Simulation summary

Calculations on a (100) slab of PdTi2O6 (#65) with r2SCAN yield a surface energy of 0.98 J/m2.
With r2SCAN+U, we obtain for ZnSc2CrO6 (#146) a density of 4.69 g/cm³ and an energy above competing phases of 107 meV/atom.